Computed values

WC run on LaAs3O8 in Cm, #8, at 3 GPa finished: hole effective mass m_h* harmonically averaged over directions = 1.757 mₑ